DFT results

[transition-state theory on optB88-vdW//r2SCAN+rVV10] non-crystalline HfO2 with 6.7 surface OH groups per square nanometer, reaction O-H* + HfI4 → O-HfI3* + HI at a full inhibitor layer of bis(dimethylamino)dimethylsilane (bound by SiMe2(NMe2)2 + H* → SiC4H12N* + C2H7N; 1.7 per nm²), less one molecule per cell,, 1.19 nm² cell, gas at 10 Pa (remark: not checked against measurements; from a constrained structure, not a true saddle; one patch of a glass that a learned potential made; other bonds change too; the top may be a constrained point on the way into the layer; with estimated vibrations): log10(k_rev/s⁻¹) at 250 °C = 2.4